First-principles data

At the r2SCAN+rVV10 level, adsorbed HBr on alpha-cristobalite SiO<sub>2</sub>(101), 4.9 single SiOH/nm² (molecularly adsorbed at 0.61 per nm²) shows a slab deformation energy of 0.21 eV, an adsorbate distortion energy of 0.07 eV, an interaction energy between the deformed adsorbate and the deformed surface of -0.68 eV, a non-local van der Waals contribution to the adsorption energy of -0.09 eV, a change in zero-point energy upon adsorption of 0.05 eV and a highest-frequency harmonic mode of the adsorbate of 1761 cm-1. According to a mean-field microkinetic model on r2SCAN+rVV10//rev-vdW-DF2 (worse than guessing on published processes), Ir thermal ALD on Ir(111) with IrH(PF<sub>3</sub>)<sub>4</sub> as the precursor and CH<sub>3</sub>CH(CH<sub>3</sub>)OH as the co-reactant (doses: 10 Pa for 2 s then 100 Pa for 10 s, with 5 s purges) (remark: this model missed its lab check; unlimited, CVD-like growth from an endless supply of gas, with solid C favoured) has a net number of Ir atoms deposited per unit area per cycle at 300 °C of 0.53 atoms/nm². At the harmonic transition-state theory on RPBE//rev-vdW-DF2 level, the reaction CH3N* → CH2N* + H* on Cu(111) shows a lg(k<sub>fwd</sub>/s⁻¹) at 200 °C of 1.0, a lg(k<sub>fwd</sub>/s⁻¹) at 300 °C of 3.1, a lg(k<sub>fwd</sub>/s⁻¹) at 400 °C of 4.5 and a log10 of the reverse rate constant in s⁻¹ at 300 °C, per site at unit coverages of 5.1. According to r2SCAN with semicore states, an O atom (bonded to 2 In and 1 Ga at 1.83 to 2.15 Å) in amorphous In-Ga-Zn oxide (In:Ga:Zn = 1:1:4) (defect-free, quenched sample 2) (remark: such values missed their lab check; a learned potential made the glass) has a C_Q(¹⁷O) of 4.18 MHz. At the optB88-vdW on rev-vdW-DF2 geometries level, an ordered monolayer of the alkene C4H8 (Ge-H* + R-CH=CH2 → Ge-CH2CH2R*, R = ethyl) on Ge(100)-(2×1):H with one H per dimer Ge (molecular coverage 3.13 nm⁻², 1 per periodic cell) (remark: not checked against measurements) shows a SAM formation energy per molecule vs the unfunctionalized surface and gas-phase precursor (negative if exothermic) of -1.55 eV. At the DFT (PBEsol) level, wurtzite GaN with La on 33.3% of the cation sites ((0001) film at -2% biaxial strain, one quasi-random Ga32La16N48 cell, single domain) (remark: not checked against measurements) shows a C11 of 182 GPa, a C12 of 105 GPa, a C13 of 94 GPa, a C33 of 219 GPa and a C44 of 33 GPa. At the HSE06 on r2SCAN geometries level, an In atom (bonded to 5 O; to 6 O without the defect; 3.13 Å from the defect) at an O vacancy (charge +2; the missing O was bonded to 2 Ga and 1 Zn; nearest metals Zn at 2.1 Å, Ga at 2.3 Å, Ga at 2.8 Å, Zn at 3.1 Å and In at 3.1 Å) in a-In–Ga–Zn–O with cation ratio In:Ga:Zn = 2:1:2 (remark: such values missed their lab check, which had only other elements; a learned potential made the glass) shows a ¹¹⁵In quadrupolar coupling constant C_Q of -279 MHz. According to DD-r2SCAN, Se on C's site in 4H-SiC (space group P63mc) (in its lowest form at each charge) (remark: not checked against measurements) has a relaxation volume in charge state 0 of 14.8 Å^3, a biaxial strain coefficient of the formation energy, (001) plane, tensile strain positive, charge state q = 0 of -416 meV/%, a strain derivative of the defect formation energy for uniaxial stress along [100] (tensile strain positive), charge state 0, minimum over defect orientations of -179 meV/% and a highest slope of formation energy vs. tensile strain among defect orientations, uniaxial stress along [100], charge 0 of -139 meV/%.